First-principles data

B3LYP-D4/C-PCM run on transition state 1 of the Hf(OH)F2-OHf(OH)3 + HF2⁻ reaction in water (Hf–O scission, cluster model of HfO2), 3 further explicit waters, etchant at 1 mol/L, a path on which the metal first binds the new group; at this point: Hf-F forms and H transfer finished: d(Hf–O) for the bond to the leaving group = 2.161 Å, magnitude of the imaginary frequency ν‡ = 72 1/cm, length of the forming Hf–F bond = 3.161 Å, attack angle relative to the bond to the leaving group = 68 deg
ωB97X-D3(BJ) run on the reactant complex of the gas-phase reaction Hf(CH3O)(MeCp)2(CH3) + HOSiH2OSiH2OH → Hf(OSiH2OSiH2OH)(CH3O)(MeCp)(CH3) + MeCpH, singlet; path: direct proton transfer from the second OH; second reactant: a molecular model of a pair of neighbouring silanols; surface modeled: silica; MeCpH: 1-methylcyclopentadiene finished: Hf–O distance (bond formed in the reaction) = 3.95 Å, Mayer bond order of the Hf–O bond formed in the reaction = 0.04, H–C distance (bond formed in the reaction) = 3.07 Å, Mayer bond order of the H–C bond formed in the reaction = 0.00, H–O distance (bond formed in the reaction) = 3.15 Å, Mayer bond order of the H–O bond formed in the reaction = 0.00
B3LYP-D4/C-PCM run on the third transition state in the aqueous cleavage of the Hf-O bond of Hf(OH)3-OHf(OH)3 (a cluster model of HfO2) by HF2⁻, 6 further explicit waters, etchant at 1 mol/L, a path on which the metal first binds the new group; at this point: Hf-O breaks finished: d(Hf–O) for the bond to the leaving group = 3.029 Å, magnitude of the imaginary frequency ν‡ = 99 1/cm
B3LYP-D4/C-PCM run on 1st TS of Hf-O scission in HfO2 wet etching (etchant H3PO4, water solvent, cluster model Hf(OH)2F-OHf(OH)3), 3 further explicit waters, etchant at 1 mol/L, a path on which the metal first binds the new group; at this point: Hf-O forms finished: d(Hf–O) for the bond to the leaving group = 1.988 Å, magnitude of the imaginary frequency ν‡ = 51 1/cm, attack angle relative to the bond to the leaving group = 73 deg
B3LYP-D4/C-PCM run on fourth transition state in the aqueous cleavage of the Hf-O bond of Hf(OH)3-OHf(OH)3 (a cluster model of HfO2) by HO2⁻ (keeping its O-O bond), 3 further explicit waters, etchant at 1 mol/L, a path on which the metal first binds the new group; at this point: Hf-O breaks finished: d(Hf–O) for the bond to the leaving group = 3.117 Å, magnitude of the imaginary frequency ν‡ = 99 1/cm